When Al (Fm-3m) is measured, the mean surface energy is 1.08 J/m² (at the melting point). r2SCAN+rVV10 predicts that aluminium(111) surface (space group Fm-3m, cubic) has a surface energy of 1.09 J m⁻².